Computed values

Crystal, Symmetry, Case, Method, Remark, Defect formation energy [eV]
NbTaTi2C4, I4/mmm, "neutral vacant C site (next to 1 Nb, 1 Ta and 4 Ti), 32-atom supercell, elemental reference states", HSE06 hybrid DFT, doubtful: it includes the strain energy of another functional's geometry, 0.76
Zr7C2N5, C2/m, "neutral vacant N site (site 1 of 3), 42-atom supercell, elemental reference states", r2SCAN meta-GGA, -, 3.39
Au5Ag2, P-1, "neutral Au vacancy (next to 3 Ag and 9 Au), 28-atom cell, Ag-rich", SevenNet-0 (machine-learned potential), -, 0.38
In7P4Sb3, P1, "neutral antisite In on the P sublattice (site 3 of 4), 28-atom supercell, elemental reference states", vdW-DF-cx, -, 1.77
Hf4CN3, P4/mmm, "neutral antisite N on the C sublattice, 32-atom supercell, elemental reference states", r2SCAN+rVV10, -, -1.47
Fe6Al2B, P-62m, "neutral Fe vacancy (13-fold site), 27-atom cell, from the pure elements", HSE06 hybrid DFT, doubtful: it includes the strain energy of another functional's geometry, 1.56
AuScO3, Cmmm, "neutral vacant Au site (site 2 of 2), 30-atom supercell, elemental reference states", HSE06 hybrid DFT, doubtful: it includes the strain energy of another functional's geometry, 3.63
NiRhFeMo, I-4m2, "neutral antisite Mo on the Ni sublattice, 36-atom supercell, elemental reference states", r2SCAN meta-GGA, -, 1.24
ZrHf7N8, P-1, "neutral vacant N site (site 1 of 4), 32-atom supercell, elemental reference states", HSE06 hybrid DFT, doubtful: it includes the strain energy of another functional's geometry, 3.06
W2CoPt, I4/mmm, "neutral W-on-Pt antisite, 36-atom cell, from the pure elements", r2SCAN meta-GGA, -, 1.65
AlAuCa, Pnma, "neutral antisite Ca on the Au sublattice, 24-atom supercell, elemental reference states", rev-vdW-DF2, doubtful: it includes the strain energy of another functional's geometry, 3.54
InGa7Sb8, Pmm2, "neutral In-on-Ga antisite (site 3 of 5), 32-atom cell, from the pure elements", r2SCAN meta-GGA, doubtful: it includes the strain energy of another functional's geometry, 0.11
AcFBrI, -, "neutral antisite I on the Br sublattice in a sheet, 36-atom supercell, elemental reference states", r2SCAN meta-GGA, -, 0.61
Be12Pd, I4/mmm, "neutral Pd vacancy, 52-atom cell, Be-rich", SevenNet-0 (machine-learned potential), -, 0.93
CoFeBaP2, I-4m2, "neutral vacant Fe site, 25-atom supercell, elemental reference states", HSE06 hybrid DFT, doubtful: it includes the strain energy of another functional's geometry, 0.63
Zr2HfO, Pnna, "neutral vacant O site, 32-atom supercell, elemental reference states", GGA-PBEsol, -, 5.77
Bi5AuCa8, I-4, "neutral antisite Ca on the Bi sublattice (site 2 of 2), 28-atom supercell, elemental reference states", HSE06 hybrid DFT, doubtful: it includes the strain energy of another functional's geometry, 3.62
Hf2Mo2C3, P-1, "neutral C vacancy (next to 3 Hf and 3 Mo), 35-atom cell, from the pure elements", HSE06 hybrid DFT, doubtful: it includes the strain energy of another functional's geometry, 1.87
Nb6C3N, R3, "neutral vacant C site (site 2 of 3), 40-atom supercell, elemental reference states", r2SCAN+D3(BJ), -, 1.63
CuAgCs2O4, Amm2, "neutral vacant Cu site, 32-atom supercell, elemental reference states", MACE-MPA-0 (machine-learned potential), -, 3.73
MnI4, P-1, "neutral vacant I site (1-fold site), 30-atom supercell, Mn-rich conditions", rVV10, -, 0.07
AcKCl4, P4/mmm, "neutral H interstitial, 24-atom supercell, elemental reference states", MACE-MPA-0 (machine-learned potential), -, 1.91
Al9Cu2Ir, P4/mmm, "neutral vacant Cu site, 48-atom supercell, elemental reference states", r2SCAN+SOC, doubtful: it includes the strain energy of another functional's geometry, 0.76
AlGaPSb, P3m1, "neutral antisite Sb on the P sublattice (site 1 of 3), 48-atom supercell, elemental reference states", HSE06 hybrid DFT, doubtful: it includes the strain energy of another functional's geometry, 0.47
KAsS3, P21, "neutral K vacancy, 30-atom cell, from the pure elements", r2SCAN meta-GGA, -, 3.86
Al5CoNb, P4/mmm, "neutral vacant Co site, 28-atom supercell, elemental reference states", r2SCAN+rVV10, -, 1.92
SnHf2S5Se, -, "neutral vacant Hf site (next to 6 S) in a sheet, 27-atom supercell, elemental reference states", GGA-PBEsol, -, 6.73
InZnHf4N2, P-6m2, "neutral antisite Hf on the In sublattice, 32-atom supercell, elemental reference states", r2SCAN meta-GGA, -, 0.90
SnGeSi6, P3m1, "neutral Ge vacancy, 32-atom cell, from the pure elements", HSE06 hybrid DFT, doubtful: it includes the strain energy of another functional's geometry, 3.94
Pd9GaSn2, I4mm, "neutral Ga-on-Sn antisite (site 2 of 2), 24-atom cell, from the pure elements", r2SCAN+SOC, doubtful: it includes the strain energy of another functional's geometry, -0.10
Ge7Si, Pm, "neutral Ge interstitial, 64-atom cell, Ge-rich", PET-OMat-S (machine-learned potential), -, 2.50
Sn3Co2La9, P-3m1, "neutral vacant La site (14-fold site), 28-atom supercell, elemental reference states", SevenNet-0 (machine-learned potential), -, 1.48